DFT results

HSE predicts that an Y–Ga defect pair (Y_Hf–Ga_Hf) in HZO (HfZrO4) (Pc) (modeled as an ordered alloy) (remark: the host may rearrange around Ga_Hf–Y_Hf(+2); shallow levels aren't counted) has a highest thermodynamically stable charge state of 2 e.